Computed values

At the DFT (LDA) level, Sn6GeSi3 (space group R3m) (remark: doubtful: it includes the strain energy of another functional's geometry) shows a formation energy of 0.1 eV per atom.
According to vdW-DF-cx, BiSb3P4Te4 (space group P1) has a computed band gap of 0.2 eV.
At the AM05 level, tetragonal MoPt2Zn (space group No. 123) shows a density of states within about 0.2 eV of the Fermi level of 0.545 states/eV per atom and a mean Fermi velocity of 4.773 10⁵ m/s.
According to PBE0-1/3, cubic AlO4V (space group No. 216) has a volume of 21 Å³ per atom.
At the CHGNet 0.3.0 (machine-learned potential) level, InAl4AsSb4 (space group R3m) (+1.5% uniaxial strain along [11-20]) shows a volume of 30 Å³ per atom.
According to PBEsol+D3(BJ)-ATM, trigonal BGa3N3P (space group No. 156) has a lowest optical phonon at the zone centre (negative if imaginary) of 97.16 cm⁻¹.
According to hybrid DFT (HSE06), orthorhombic IrPtSi2 (space group No. 31) has a computed band gap of 0.0 eV.
According to hybrid DFT (HSE06), trigonal In3Zn2 (space group No. 164) has a volume of 23 Å³ per atom.